Relaxed structures from a DFT study of these cases:
- interstitial N in RuO2 (P42/mnm); N takes a site of O and pushes that atom out
- a neutral O vacancy in RuO2 (P42/mnm)
- N trapped at a vacancy of O in RuO2 (P42/mnm)
- a neutral Ru vacancy in RuO2 (P42/mnm)
- N trapped at a vacancy of Ru in RuO2 (P42/mnm)
- N migration by the interstitial mechanism in RuO2 (P42/mnm); at rest N takes a site of O and pushes that atom out

They can include metastable forms, forms that only their symmetry keeps from distorting, and reference structures, such as a clean host or a free molecule. Many lattices were held, and may come from another functional. Learned potentials proposed many of the starting structures, and made any amorphous part.

A supercell (1 N, 96 O and 48 Ru atoms), relaxed in r2SCAN:
145
Lattice="8.9758 8.9758 0 -8.9758 8.9758 0 0 8.9758 9.3422" pbc="T T T"
O -1.369 3.112 0.005
Ru -0.007 4.489 0
Ru 4.491 4.494 0.004
O 5.845 5.875 0.003
O -1.363 7.614 0.004
O 3.111 7.603 -0.001
Ru 0.009 8.986 0.013
Ru 4.475 8.976 -0.001
O -3.138 10.336 0.003
O 5.861 10.336 0.001
O 1.381 10.355 0.003
O 3.132 12.106 0.004
O 0.404 16.299 1.158
O -0.916 14.286 1.541
Ru 2.289 15.632 1.525
O 0.87 3.625 1.557
O -0.876 5.362 1.559
O 3.623 5.367 1.56
Ru -2.239 6.741 1.557
Ru 2.242 6.725 1.556
O -3.62 8.101 1.553
O 0.881 8.101 1.56
O 5.351 8.112 1.563
O -5.382 9.838 1.557
O -0.873 9.85 1.565
O 3.615 9.851 1.558
O 8.123 9.859 1.573
Ru -6.721 11.248 1.559
Ru -2.255 11.204 1.562
Ru 2.251 11.229 1.559
Ru 6.734 11.204 1.56
O -3.605 12.593 1.555
O 0.855 12.567 1.556
O 5.376 12.584 1.563
O 3.673 14.343 1.564
Ru -2.246 15.73 1.55
N 1.044 17.24 1.793
Ru -0.012 4.487 3.118
O 1.371 5.846 3.111
O -1.37 7.612 3.113
O 3.115 7.6 3.114
Ru -4.497 8.967 3.11
Ru 0.011 8.974 3.118
Ru 4.477 8.973 3.118
O -3.131 10.333 3.122
O 1.378 10.347 3.111
O 5.851 10.343 3.121
O -5.84 12.12 3.114
O -1.374 12.073 3.12
O 3.121 12.101 3.115
O 7.596 12.09 3.123
Ru -0.019 13.45 3.107
Ru -4.46 13.478 3.111
Ru 4.504 13.461 3.126
O 1.374 14.799 3.118
O 5.867 14.835 3.114
O -3.095 14.856 3.108
O 3.165 16.527 3.13
O -1.348 16.628 3.119
O 1.38 19.414 3.146
Ru 0.024 18.063 3.197
O -0.879 5.369 4.673
Ru -2.247 6.739 4.668
O 0.877 8.087 4.672
O -0.858 9.838 4.678
O 3.604 9.85 4.672
O -5.37 9.858 4.664
Ru -2.239 11.197 4.674
Ru 2.24 11.225 4.671
Ru 6.705 11.228 4.684
Ru -6.711 11.261 4.688
O -3.59 12.589 4.663
O 0.864 12.586 4.67
O 5.352 12.592 4.683
O -5.333 14.343 4.668
O -0.874 14.342 4.662
O 3.606 14.328 4.678
Ru -6.727 15.69 4.663
Ru -2.217 15.738 4.662
Ru 2.236 15.696 4.665
O -3.611 17.087 4.673
O 0.892 17.119 4.701
O 5.355 17.08 4.671
O 0.865 21.578 4.682
O -0.916 18.863 4.76
O -1.379 7.616 6.226
Ru 0.019 8.956 6.228
O -3.113 10.333 6.234
O 1.373 10.339 6.227
O -5.83 12.115 6.242
O -1.368 12.081 6.226
O 3.111 12.095 6.233
Ru -4.443 13.471 6.217
Ru -0.01 13.463 6.224
Ru 4.478 13.464 6.234
O -7.592 14.802 6.217
O -3.088 14.85 6.216
O 1.357 14.84 6.223
O 5.85 14.826 6.22
O -5.86 16.571 6.224
O -1.352 16.594 6.236
O 3.108 16.574 6.223
Ru -4.501 17.949 6.228
Ru 4.469 17.953 6.22
O -3.146 19.332 6.24
O 1.384 19.342 6.236
O -1.403 21.084 6.242
Ru -0.02 22.439 6.232
Ru 0.006 17.975 6.261
O -0.828 9.873 7.792
Ru -2.237 11.213 7.791
Ru 2.236 11.227 7.782
O -3.585 12.585 7.779
O 0.868 12.597 7.782
O -5.301 14.335 7.762
O -0.877 14.338 7.785
O 3.609 14.337 7.789
Ru -6.703 15.654 7.763
Ru -2.231 15.723 7.783
Ru 2.238 15.704 7.784
Ru 6.695 15.722 7.766
O -8.091 17.029 7.778
O -3.614 17.083 7.782
O 0.883 17.091 7.797
O 5.319 17.073 7.769
O -5.379 18.817 7.786
O -0.876 18.834 7.803
O 3.611 18.833 7.784
Ru -2.263 20.189 7.793
Ru 2.255 20.212 7.79
O 0.846 21.534 7.767
O -3.624 21.571 7.789
O -0.881 23.329 7.796
Ru 0.002 8.956 9.31
O 1.388 10.362 9.34
O 3.119 12.099 9.339
Ru -4.449 13.455 9.33
O -3.098 14.84 9.34
O 1.365 14.833 9.341
O -5.848 16.548 9.311
O 7.465 16.657 9.276
Ru -4.507 17.942 9.34
O -1.392 21.06 9.339
Ru -0.014 22.403 9.333
O 1.501 23.607 9.263

A supercell (1 N, 96 O and 48 Ru atoms), relaxed in r2SCAN:
145
Lattice="8.9758 8.9758 0 -8.9758 8.9758 0 0 8.9758 9.3422" pbc="T T T"
Ru 0.013 0.025 0.008
O 1.383 1.421 0.023
Ru -4.47 4.51 0.003
O 1.35 5.836 0.005
O -3.099 5.875 0
O -1.346 7.623 0.005
Ru 0.025 9.001 -0.001
Ru 4.468 8.961 0
O -3.142 10.325 0.004
O 3.135 12.109 0.001
Ru -0.018 13.445 0.002
O 0.797 3.588 1.53
O 3.665 5.426 1.526
O -5.385 9.754 1.517
O -3.555 12.642 1.534
Ru -2.213 15.747 1.544
O -0.886 5.347 1.559
Ru -2.223 6.743 1.558
Ru 2.228 6.717 1.554
O -3.621 8.078 1.557
O 0.884 8.111 1.554
O 5.359 8.108 1.555
O 3.604 9.841 1.56
O -0.867 9.856 1.554
O 8.104 9.861 1.559
Ru -6.702 11.221 1.553
Ru -2.26 11.199 1.555
Ru 2.259 11.238 1.557
Ru 6.708 11.206 1.555
O 0.863 12.585 1.561
O 5.363 12.599 1.556
O -0.882 14.335 1.558
O 3.616 14.342 1.556
Ru 2.221 15.687 1.555
O 0.881 17.087 1.555
Ru -0.035 4.47 3.114
O 1.351 5.846 3.114
O -1.352 7.615 3.115
O 3.101 7.593 3.114
Ru -4.495 8.92 3.114
Ru 0.018 8.993 3.115
Ru 4.468 8.961 3.114
O -3.121 10.309 3.114
O 5.838 10.338 3.114
O 1.383 10.362 3.115
O -5.299 11.625 3.115
O -1.386 12.074 3.114
O 3.131 12.108 3.115
O 7.573 12.08 3.114
N -6.25 12.543 3.115
Ru -0.023 13.447 3.114
Ru 4.5 13.481 3.114
Ru -4.392 13.554 3.114
O 1.35 14.82 3.114
O 5.874 14.845 3.115
O -3.087 14.905 3.114
O 3.1 16.544 3.114
O -1.348 16.609 3.115
Ru 0.018 17.973 3.115
O 1.39 19.315 3.115
Ru -2.223 6.743 4.671
Ru 2.228 6.717 4.673
O 0.884 8.111 4.675
O 3.604 9.841 4.668
O -0.867 9.856 4.675
Ru -6.702 11.221 4.677
Ru -2.26 11.199 4.672
Ru 2.259 11.238 4.673
Ru 6.707 11.206 4.672
O -3.555 12.642 4.695
O 0.863 12.585 4.667
O 5.364 12.599 4.673
O -0.882 14.335 4.671
O 3.616 14.342 4.673
O 8.09 14.323 4.67
O -5.311 14.402 4.703
Ru -2.214 15.747 4.686
Ru 2.221 15.686 4.672
O -3.617 17.084 4.673
O 0.881 17.087 4.673
O 5.354 17.053 4.671
O 3.59 18.73 4.71
O -0.872 18.836 4.67
O 0.797 21.539 4.698
O -1.346 7.623 6.225
Ru 0.025 9.001 6.231
O -3.143 10.326 6.223
O 1.39 10.371 6.235
O -5.82 12.123 6.231
O -1.381 12.071 6.229
O 3.135 12.108 6.229
Ru -0.018 13.445 6.226
Ru -4.451 13.505 6.238
Ru 4.506 13.486 6.226
O -7.626 14.812 6.222
O 1.349 14.819 6.229
O -3.088 14.866 6.242
O 5.877 14.85 6.229
O 3.102 16.546 6.238
O -5.88 16.575 6.231
O -1.341 16.603 6.239
Ru -4.508 17.937 6.227
Ru 4.465 17.908 6.242
Ru 0.014 17.975 6.222
O -3.138 19.309 6.23
O 1.383 19.372 6.207
O -1.402 21.055 6.237
Ru -0.033 22.41 6.237
O -0.863 9.862 7.789
Ru -2.267 11.2 7.779
Ru 2.274 11.251 7.79
O -3.604 12.604 7.787
O 0.871 12.583 7.78
O -5.355 14.349 7.787
O -0.878 14.334 7.786
O 3.622 14.349 7.784
Ru -6.757 15.69 7.779
Ru -2.215 15.731 7.793
Ru 2.22 15.689 7.79
Ru 6.76 15.731 7.779
O -8.088 17.099 7.79
O -3.61 17.071 7.78
O 0.888 17.098 7.781
O 5.365 17.071 7.789
O -5.374 18.819 7.785
O -0.862 18.837 7.782
O 3.602 18.819 7.786
Ru -2.266 20.175 7.79
Ru 2.274 20.227 7.783
O -3.604 21.579 7.784
O 0.872 21.559 7.79
O -0.878 23.31 7.784
O -1.402 12.079 9.333
Ru -0.033 13.434 9.333
Ru 4.525 13.504 9.334
O 5.889 14.866 9.33
O -5.873 16.546 9.332
O 3.095 16.575 9.339
O 7.635 16.604 9.332
Ru -4.511 17.908 9.327
O 1.39 19.347 9.337
O 5.837 19.309 9.339
O -1.38 21.047 9.34
O -5.82 21.099 9.341
O 1.349 23.795 9.34

A supercell (1 N, 95 O and 48 Ru atoms), relaxed in r2SCAN:
144
Lattice="8.9758 8.9758 0 -8.9758 8.9758 0 0 8.9758 9.3422" pbc="T T T"
Ru 0.017 0.016 0
O -1.376 3.119 0
Ru -0.012 4.502 0
Ru 4.537 4.537 0
O -3.121 5.856 0
O 1.363 5.87 0
O 5.876 5.876 0
O -5.854 7.598 0
O -1.368 7.606 0
O 3.114 7.61 0
O 7.584 7.583 0
Ru -4.473 8.963 -0.001
Ru 0.003 8.978 0
Ru 4.486 8.974 0
N -7.681 10.269 0.001
O -3.106 10.339 0
O 1.371 10.348 0
O 5.848 10.349 0
O -1.364 12.088 0
O 3.116 12.09 0
O -5.777 12.172 0
Ru -0.001 13.461 0
Ru 4.484 13.46 0
O 1.372 14.825 0
Ru -6.734 11.216 1.42
O 0.864 3.632 1.529
O -5.343 9.838 1.529
O -0.879 5.366 1.563
O 3.628 5.385 1.558
Ru -2.244 6.73 1.557
Ru 2.241 6.739 1.558
O -3.608 8.097 1.562
O 0.875 8.107 1.563
O 5.361 8.102 1.563
O -0.869 9.849 1.564
O 3.612 9.848 1.56
O 8.074 9.841 1.566
Ru -2.236 11.216 1.558
Ru 2.243 11.219 1.565
Ru 6.723 11.219 1.557
O -3.589 12.604 1.558
O 0.874 12.589 1.56
O 5.357 12.588 1.563
O -0.874 14.335 1.563
O 3.611 14.331 1.563
Ru -2.242 15.709 1.565
Ru 2.244 15.698 1.556
O 0.866 17.05 1.566
Ru 0.004 4.486 3.106
O 1.371 5.862 3.113
O -1.369 7.604 3.114
O 3.115 7.609 3.119
Ru -4.488 8.978 3.106
Ru 0.003 8.978 3.123
Ru 4.484 8.977 3.119
O -3.114 10.347 3.113
O 5.852 10.349 3.118
O 1.374 10.35 3.131
O -5.873 12.075 3.102
O -1.365 12.089 3.119
O 3.111 12.085 3.132
O 7.602 12.093 3.111
Ru -4.497 13.454 3.1
Ru 0.002 13.46 3.119
Ru 4.484 13.459 3.121
O -3.124 14.828 3.13
O 1.372 14.829 3.118
O 5.856 14.832 3.114
O -1.368 16.583 3.132
O 3.12 16.576 3.111
Ru 0.004 17.955 3.096
O 1.385 19.337 3.062
Ru -6.734 11.216 4.637
O -0.871 5.355 4.662
Ru -2.245 6.729 4.665
O -3.619 8.104 4.662
O 0.881 8.113 4.683
O -5.365 9.846 4.66
O 3.611 9.847 4.682
O -0.863 9.854 4.683
Ru -2.244 11.22 4.672
Ru 2.241 11.217 4.705
Ru 6.732 11.22 4.67
O -8.102 12.587 4.66
O -3.622 12.585 4.662
O 0.873 12.588 4.682
O 5.353 12.585 4.68
O -5.367 14.327 4.662
O -0.872 14.331 4.68
O 3.608 14.327 4.68
Ru -6.731 15.707 4.672
Ru -2.245 15.706 4.677
Ru 2.245 15.707 4.67
O -3.619 17.081 4.68
O 0.88 17.088 4.659
O -0.864 18.83 4.66
O -1.367 7.607 6.21
Ru 0.004 8.979 6.246
O -3.123 10.348 6.224
O -5.865 12.084 6.21
O -1.374 12.094 6.231
O 3.102 12.076 6.24
Ru -4.492 13.458 6.221
Ru 0.003 13.463 6.236
Ru 4.479 13.454 6.242
O -7.603 14.828 6.224
O -3.12 14.832 6.228
O 1.371 14.838 6.229
O 5.852 14.828 6.212
O -5.857 16.576 6.231
O -1.37 16.58 6.228
O 3.115 16.584 6.224
Ru -4.489 17.954 6.236
Ru 0.003 17.954 6.22
Ru 4.485 17.952 6.224
O -3.114 19.323 6.229
O 1.374 19.325 6.211
O -1.365 21.065 6.223
Ru 0.002 22.435 6.223
O 1.384 10.361 6.28
O -0.901 9.841 7.776
Ru -2.253 11.219 7.785
O -3.619 12.588 7.779
O 0.864 12.608 7.813
O -5.364 14.331 7.779
O -0.88 14.342 7.78
O 3.628 14.361 7.785
Ru -6.732 15.698 7.785
Ru -2.245 15.706 7.785
Ru 2.241 15.715 7.785
Ru 6.734 15.709 7.777
O -8.11 17.05 7.776
O -3.608 17.073 7.78
O 0.875 17.083 7.779
O 5.361 17.078 7.78
O -5.344 18.814 7.813
O -0.869 18.825 7.779
O 3.612 18.823 7.782
Ru -2.236 20.192 7.785
Ru 2.243 20.194 7.777
O -3.589 21.58 7.784
O 0.874 21.564 7.782
O -0.874 23.31 7.779
Ru 2.241 11.216 7.922

A supercell (1 N, 96 O and 47 Ru atoms), relaxed in r2SCAN:
144
Lattice="8.9758 8.9758 0 -8.9758 8.9758 0 0 8.9758 9.3422" pbc="T T T"
Ru -0.006 4.489 0.004
Ru 4.472 4.478 0.006
O 1.361 5.854 0
O 5.848 5.858 0.009
O -1.365 7.61 0.004
O 3.107 7.599 0
Ru 0.004 8.982 0.003
Ru 4.467 8.967 0.001
O -3.125 10.342 0.009
O 1.371 10.355 0.004
O -5.88 12.077 0.009
O -1.374 12.085 0.006
O 3.134 12.097 0.007
N -7.989 8.928 0.247
O -7.649 10.17 0.191
O 1.046 17.361 1.444
Ru 6.722 11.212 1.548
O 0.872 12.596 1.549
Ru 2.298 15.64 1.518
Ru -2.219 15.738 1.545
O 0.859 3.618 1.574
O -0.877 5.365 1.556
O 3.614 5.36 1.56
Ru -2.244 6.739 1.561
Ru 2.235 6.724 1.555
O -3.621 8.102 1.554
O 0.87 8.1 1.562
O 5.355 8.118 1.564
O -5.36 9.846 1.567
O -0.87 9.84 1.567
O 3.598 9.842 1.554
Ru -6.719 11.243 1.627
Ru -2.243 11.207 1.562
Ru 2.243 11.227 1.56
O -3.609 12.584 1.554
O 5.37 12.59 1.586
O -0.872 14.329 1.552
O 3.633 14.31 1.56
O 8.026 9.98 1.786
Ru -0.019 4.491 3.119
O 1.367 5.847 3.116
O -1.378 7.602 3.125
O 3.113 7.597 3.115
Ru -4.497 8.969 3.117
Ru 0.004 8.967 3.125
Ru 4.471 8.973 3.114
O -3.112 10.334 3.122
O 1.366 10.348 3.114
O 5.797 10.383 3.123
O -5.828 12.132 3.135
O -1.361 12.073 3.119
O 3.111 12.093 3.121
O 7.547 12.148 3.135
Ru -4.455 13.476 3.108
Ru -0.004 13.461 3.108
Ru 4.482 13.47 3.13
O -3.103 14.835 3.093
O 5.857 14.845 3.127
O 1.356 14.852 3.081
O -1.31 16.614 3.075
O 3.12 16.561 3.091
Ru -0.008 18.074 3.12
O 1.39 19.398 3.174
Ru -2.206 15.731 4.639
O -3.588 17.095 4.65
O 0.884 17.128 4.647
O 0.868 8.094 4.676
O -0.858 9.826 4.693
O 3.599 9.837 4.675
Ru -2.242 11.21 4.68
Ru 2.238 11.217 4.673
Ru 6.695 11.236 4.671
Ru -6.704 11.257 4.706
O -3.59 12.596 4.658
O 0.875 12.594 4.668
O 5.329 12.595 4.691
O -5.325 14.334 4.658
O -0.863 14.344 4.658
O 3.586 14.334 4.673
O 8.092 14.342 4.684
Ru -6.718 15.676 4.663
Ru 2.224 15.716 4.653
Ru 6.719 15.708 4.689
O 5.346 17.071 4.679
O -0.898 18.843 4.679
O 3.608 18.83 4.674
O 0.86 21.56 4.673
O -1.398 7.594 6.245
O -3.155 10.355 6.213
O 1.383 10.354 6.223
O -1.384 12.116 6.21
Ru -4.443 13.471 6.222
Ru -0.003 13.466 6.227
Ru 4.462 13.463 6.246
O -7.56 14.735 6.18
O 1.354 14.844 6.217
O 5.822 14.816 6.244
O -3.082 14.858 6.206
O -5.785 16.525 6.183
O -1.352 16.587 6.221
O 3.104 16.577 6.218
Ru -4.481 17.941 6.222
Ru 4.464 17.946 6.228
Ru 0.004 17.974 6.227
O -3.139 19.327 6.229
O 1.378 19.344 6.241
O -1.394 21.073 6.226
Ru -0.014 22.418 6.226
Ru 0.009 8.955 6.282
O -5.828 12.113 6.253
O 3.1 12.084 6.255
O -8.004 16.919 7.457
O -0.927 9.9 7.583
Ru -6.714 15.667 7.733
Ru -2.22 11.185 7.772
Ru 2.234 11.213 7.774
O -3.572 12.576 7.777
O 0.86 12.577 7.788
O -5.335 14.332 7.774
O -0.871 14.338 7.79
O 3.593 14.332 7.798
Ru -2.227 15.719 7.779
Ru 2.229 15.708 7.781
Ru 6.723 15.711 7.798
O -3.597 17.088 7.782
O 0.872 17.092 7.779
O 5.335 17.077 7.784
O -5.382 18.801 7.782
O -0.878 18.83 7.787
O 3.603 18.822 7.792
Ru -2.254 20.189 7.789
Ru 2.254 20.21 7.798
O -3.63 21.561 7.795
O 0.862 21.554 7.787
O -0.876 23.302 7.777
O -1.369 12.081 9.339
Ru -4.46 13.459 9.338
O -3.105 14.837 9.337
O -5.829 16.537 9.306
O 7.506 16.49 9.329
Ru -4.484 17.948 9.337
O 5.858 19.309 9.337
Ru -0.015 22.432 9.334
O 1.374 23.796 9.32

A supercell (1 N, 96 O and 47 Ru atoms), relaxed in r2SCAN:
144
Lattice="8.9758 8.9758 0 -8.9758 8.9758 0 0 8.9758 9.3422" pbc="T T T"
O -1.388 3.132 0.003
Ru 4.483 4.491 0.001
O -3.133 5.87 0.003
O 1.365 5.862 0.009
O -1.37 7.605 0.006
O 3.113 7.609 0.009
Ru -4.473 8.978 0.004
Ru -0.004 8.979 0.006
O -3.115 10.348 0.003
O 1.369 10.345 0.006
O 5.843 10.364 0.003
O -5.843 12.103 0.006
O -1.373 12.089 0.003
O 3.105 12.106 0.002
Ru -0.004 13.448 0.003
Ru 4.454 13.496 0.003
O -3.13 14.817 0.005
O 8.468 9.484 0.424
N 8.108 9.843 1.518
Ru -2.242 15.697 1.55
Ru 2.21 15.74 1.55
O 0.864 3.615 1.557
O -0.874 5.355 1.554
O 3.605 5.368 1.558
Ru -2.24 6.729 1.563
Ru 2.232 6.742 1.563
O -3.606 8.105 1.558
O 0.864 8.111 1.571
O 5.359 8.111 1.557
O -5.338 9.839 1.571
O 3.618 9.848 1.554
O -0.876 9.851 1.569
Ru -6.724 11.214 1.55
Ru -2.246 11.221 1.564
Ru 2.244 11.216 1.563
Ru 6.688 11.263 1.568
O -3.619 12.593 1.559
O 0.87 12.581 1.558
O 5.301 12.649 1.552
O -0.865 14.312 1.57
O 3.576 14.373 1.587
O 0.953 16.996 1.828
Ru -0.001 4.488 3.116
O 1.36 5.872 3.122
O -1.371 7.6 3.123
O 3.104 7.614 3.122
Ru -4.473 8.971 3.123
Ru -0.008 8.983 3.133
Ru 4.487 8.976 3.116
O 1.374 10.347 3.123
O -3.119 10.35 3.127
O 5.843 10.358 3.112
O -5.851 12.107 3.103
O -1.375 12.093 3.127
O 3.107 12.089 3.127
O 7.594 12.107 3.113
Ru 0.005 13.449 3.123
Ru -4.498 13.471 3.111
Ru 4.47 13.48 3.125
O -3.134 14.825 3.102
O 1.395 14.788 3.137
O 5.861 14.844 3.127
O -1.393 16.575 3.105
O 3.163 16.556 3.137
Ru -0.013 17.962 3.08
O 1.374 19.342 3.106
O -0.872 18.82 4.642
O -3.603 8.105 4.686
O 0.854 8.123 4.7
O -0.876 9.85 4.692
O 3.618 9.85 4.677
Ru -6.731 11.218 4.663
Ru -2.267 11.242 4.681
Ru 2.246 11.216 4.689
Ru 6.724 11.226 4.667
O -8.101 12.584 4.665
O -3.633 12.608 4.664
O 0.871 12.579 4.685
O 5.357 12.594 4.67
O -5.37 14.344 4.661
O -0.867 14.346 4.665
O 3.612 14.339 4.693
O 8.1 14.332 4.677
Ru -6.737 15.712 4.683
Ru -2.245 15.704 4.663
Ru 2.247 15.705 4.675
Ru 6.735 15.705 4.689
O -3.609 17.075 4.665
O 0.892 17.058 4.713
O 3.604 18.817 4.665
O -1.377 7.591 6.248
O -3.198 10.398 6.205
O 1.383 10.353 6.247
O -5.868 12.093 6.225
O 3.136 12.108 6.243
O -1.422 12.172 6.205
Ru -4.506 13.48 6.228
Ru -0.001 13.475 6.23
Ru 4.488 13.462 6.232
O -7.594 14.801 6.214
O -3.12 14.842 6.226
O 1.376 14.828 6.229
O 5.842 14.815 6.243
O -5.825 16.568 6.214
O -1.375 16.577 6.228
O 3.124 16.574 6.23
Ru -4.471 17.95 6.226
Ru 0.004 17.946 6.221
Ru 4.476 17.952 6.229
O -3.113 19.321 6.223
O 1.371 19.325 6.228
O -1.37 21.062 6.223
Ru 0.001 22.422 6.225
Ru -0.016 8.992 6.297
O -0.994 9.969 7.492
O -8.045 17.021 7.579
Ru -2.265 11.239 7.767
Ru 2.256 11.217 7.791
O -3.63 12.605 7.79
O 0.865 12.594 7.782
O -0.867 14.349 7.79
O 3.612 14.338 7.789
O -5.396 14.369 7.771
Ru -6.765 15.739 7.775
Ru -2.244 15.709 7.787
Ru 2.238 15.713 7.79
Ru 6.733 15.695 7.79
O -3.606 17.081 7.792
O 0.87 17.081 7.786
O 5.356 17.086 7.782
O -5.333 18.821 7.779
O -0.872 18.82 7.78
O 3.601 18.817 7.79
Ru -2.243 20.194 7.787
Ru 2.241 20.194 7.787
O -3.616 21.567 7.788
O 0.87 21.558 7.791
O -0.871 23.283 7.779
Ru 0 13.462 9.34
O -5.875 16.598 9.337
Ru 4.488 17.951 9.34
O -7.432 19.407 9.34
O 1.351 23.826 9.337
O -1.459 25.383 9.34

A supercell (1 N, 96 O and 47 Ru atoms), relaxed in r2SCAN:
144
Lattice="8.9758 8.9758 0 -8.9758 8.9758 0 0 8.9758 9.3422" pbc="T T T"
N 1.294 1.296 0
O -1.372 3.109 0
O 3.203 3.203 -0.001
Ru -0.013 4.51 0
Ru 4.54 4.541 0
O -3.123 5.854 0
O 1.36 5.869 0
O 5.881 5.882 0
O 7.521 7.52 0
O -5.868 7.605 -0.001
O -1.371 7.605 0
O 3.11 7.612 0
Ru -4.465 8.963 -0.001
Ru 0 8.977 0
Ru 4.478 8.971 0
O -8.514 9.435 0
O -3.108 10.337 -0.001
O 1.37 10.347 0
O 5.861 10.341 0
O -1.364 12.085 0
O 3.118 12.094 0
Ru -0.005 13.454 -0.001
Ru 4.485 13.462 0
O 1.363 14.838 -0.001
Ru -6.72 11.232 1.431
O 0.858 3.642 1.535
O -5.334 9.834 1.534
O -0.879 5.372 1.559
O 3.626 5.388 1.552
Ru -2.245 6.731 1.562
Ru 2.236 6.741 1.558
O -3.604 8.098 1.558
O 0.868 8.107 1.568
O 5.352 8.115 1.567
O -0.871 9.844 1.567
O 3.605 9.845 1.554
Ru -2.236 11.213 1.558
Ru 2.242 11.219 1.564
Ru 6.725 11.216 1.57
O -3.588 12.603 1.552
O 0.87 12.582 1.554
O 5.363 12.583 1.568
O -0.861 14.328 1.566
O 3.605 14.339 1.568
Ru -2.225 15.728 1.55
Ru 2.238 15.702 1.569
O 7.996 9.926 1.814
O 0.947 16.971 1.813
Ru -0.002 4.496 3.111
O 1.369 5.863 3.119
O -1.374 7.601 3.124
O 3.11 7.609 3.123
Ru -4.479 8.974 3.11
Ru -0.001 8.977 3.129
Ru 4.47 8.979 3.119
O -3.114 10.346 3.119
O 1.37 10.348 3.131
O 5.797 10.38 3.14
O -5.87 12.08 3.103
O -1.368 12.086 3.123
O 3.109 12.085 3.134
O 7.567 12.145 3.133
Ru 0.003 13.447 3.119
Ru -4.497 13.456 3.09
Ru 4.484 13.462 3.13
O -3.136 14.816 3.11
O 1.404 14.774 3.139
O 5.861 14.838 3.127
O 3.169 16.543 3.132
O -1.374 16.578 3.111
Ru 0.007 17.959 3.059
O 1.407 19.359 3.051
Ru -6.734 11.216 4.638
O -3.629 12.588 4.648
O -5.366 14.322 4.648
O 0.875 17.095 4.65
O -0.859 18.826 4.65
O -0.87 5.361 4.674
O -3.614 8.107 4.674
O 0.875 8.12 4.692
O 3.601 9.843 4.686
O -0.859 9.851 4.692
Ru -2.256 11.229 4.677
Ru 2.241 11.218 4.703
Ru 6.72 11.228 4.665
O 0.867 12.579 4.687
O 5.347 12.588 4.694
O -0.87 14.337 4.668
O 3.61 14.322 4.694
Ru -6.724 15.697 4.676
Ru -2.247 15.706 4.656
Ru 2.252 15.697 4.665
Ru 6.73 15.706 4.686
O -3.615 17.082 4.668
O 3.602 18.818 4.655
O 0.867 21.554 4.655
O -1.374 7.602 6.231
O -3.178 10.38 6.203
O -5.867 12.084 6.208
O -1.409 12.145 6.21
O 3.105 12.081 6.239
Ru -4.492 13.461 6.212
Ru -0.003 13.473 6.232
O -7.572 14.774 6.202
O -3.116 14.837 6.215
O 1.369 14.839 6.223
O 5.84 14.817 6.232
O -5.808 16.544 6.209
O -1.374 16.576 6.218
O 3.11 16.584 6.219
Ru -4.48 17.95 6.231
Ru 0 17.952 6.213
Ru 4.471 17.954 6.223
O -3.114 19.321 6.223
O 1.37 19.323 6.211
O -1.367 21.062 6.218
Ru 0.003 22.422 6.222
Ru 0.007 8.984 6.283
O 1.406 10.384 6.29
Ru 4.479 13.456 6.252
O -0.98 9.926 7.529
O -8.029 16.971 7.529
Ru -2.25 11.215 7.773
O -3.613 12.583 7.774
O 0.857 12.617 7.808
O -5.371 14.339 7.773
O -0.879 14.347 7.783
O 3.627 14.364 7.789
Ru -6.738 15.702 7.772
Ru -2.245 15.706 7.78
Ru 2.236 15.717 7.784
Ru 6.752 15.727 7.793
O -3.604 17.074 7.782
O 0.868 17.083 7.774
O 5.353 17.091 7.776
O -5.335 18.81 7.807
O -0.871 18.819 7.774
O 3.605 18.821 7.788
Ru -2.236 20.188 7.784
Ru 2.242 20.194 7.777
O -3.588 21.579 7.789
O 0.87 21.557 7.787
O -0.861 23.304 7.775
Ru 2.255 11.232 7.91
